## amorphous In-Ga oxide (In:Ga = 1:5), Ga atom (neighbours O at 1.81, 1.88 and 1.93 Å; nearest metal Ga at 2.79 Å; 1.62 Å from the defect) with the most spin in its sphere at an O vacancy with one H 3.0 Å away (charge 0; as H on metal; the missing O was bonded to 3 Ga; the metals nearest to the vacant site are Ga at 1.6 Å, Ga at 1.8 Å, Ga at 2.2 Å, Ga at 3.5 Å and Ga at 3.5 Å)
DFT-r2SCAN results
remark: not checked against measurements; a learned potential made the glass; this method's Ga and In couplings were 30 to 70% too small in two measured radicals; the isotropic part lacks core polarization; this form is never the stable one in HSE06
⁶⁹Ga isotropic hyperfine coupling constant: 2032 MHz
smallest-magnitude principal component of the ⁶⁹Ga HFC tensor: 1961 MHz
intermediate-magnitude ⁶⁹Ga A-tensor principal component: 1964 MHz
⁶⁹Ga hyperfine principal value (largest in magnitude): 2170 MHz

## amorphous InGaZnO4 with 6.9 OH per nm², reaction O-H* + O-SiH2I* → (O)2SiH2* + HI (later ligand exchange; following O-H* + SiH2I2 → O-SiH2I* + HI; the grafted Si is bonded to one O of the surface), 1.16 nm² cell
r²SCAN+rVV10 results
remark: one patch of a glass that a learned potential made
zero-point energy correction to the reaction energy to the separated products: -0.13 eV

## rutile O₂Sn (No. 136), aluminum–tantalum defect pair (Al_{Sn}–Ta_{Sn}), in its lowest form at each charge
DFT-HSE06 results
remark: the supercell may bias an open shell's anisotropy; not checked against measurements
ΔE^f (q = +1, EF = Ev, hydrostatic, ΔV/V0 = -1.5%): -175 meV
ΔE^f (q = +1, EF = Ev, hydrostatic, ΔV/V0 = +1.5%): 163 meV
ΔE_form (-2% biaxial strain, (001) plane, q = +1, EF at VBM): -212 meV
ΔE_form (+2% biaxial strain, (001) plane, q = +1, EF at VBM): 145 meV
change in defect formation energy at -1% strain under uniaxial stress along [100], charge state +1, Fermi level at the VBM: -22 meV
change in defect formation energy at +1% strain under uniaxial stress along [100], charge state +1, Fermi level at the VBM: 17 meV

## Al₈As₇Sb (No. 216), titanium in an interstitial position (Tiᵢ), an ordered alloy
DFT-HSE06 results
remark: a lower state may be missing; this method missed its lab check on levels
E_ZPL (electron capture, initial charge +2): 1.07 eV
lattice relaxation energy for electron capture by the +2 charge state: 0.13 eV
mean phonon energy ħω for electron capture at q = +2: 40 meV
lower bound on the Huang–Rhys factor S for electron capture in charge state +2: 3.3
classical barrier for nonradiative electron capture in the +2 charge state: 1.68 eV
peak emission energy Eem for electron capture at charge +2 (if radiative): 0.94 eV